DFT (r2SCAN) run on Cd4Hg3SeTe6 [P1], Sb substituting for Te (site 3 of 6), 1 in 12 finished: a-axis length = 4.601 angstrom, lattice constant b = 10.28 angstrom, unit-cell parameter c = 11.23 angstrom, average of the 4 shortest interatomic distances from the doping site = 2.754 angstrom, ΔV/V (per-atom volumes) = -0.290 %
DFT-PBEsol run on Fe4IrCoSi2 [P-4m2], Sn(Si), sublattice concentration 1/8 finished: a-axis length = 4.014 angstrom, unit-cell parameter c = 5.721 angstrom, average of the 14 shortest interatomic distances from the doping site = 2.688 angstrom, ΔV/V (per-atom volumes) = 2.480 %
DFT (r2SCAN) run on LaYCu2O4 [P-3m1], S(O) (site 2 of 2), sublattice concentration 1/16 finished: a-axis length = 3.721 angstrom, unit-cell parameter c = 11.48 angstrom, d_avg (doped site to nearest atom) = 2.003 angstrom, ΔV/V (per-atom volumes) = 2.856 %
hybrid DFT (HSE06) run on Cs2AuCuSe2 [C2/m] finished: a-axis length = 15.76 angstrom, lattice constant b = 5.500 angstrom, unit-cell parameter c = 5.466 angstrom, ρ_calc = 4.797 g cm⁻³, mean nearest-neighbour distance = 2.775 angstrom, lattice angle β of the conventional cell = 90.83 °